Formula & Symmetry & Case & Functional & Result \\
\hline
monoclinic InGaP2 & Cm, no. 8 & +1.5% uniaxial strain along [100] & DFT-PBE & atomic volume 23.7 Å3/atom \\
Td-tungsten ditelluride & - & - & DFT (LDA) & density of electronic states g(E) within roughly 0.4 eV on either side of the Fermi level 0.289 states/eV per atom \\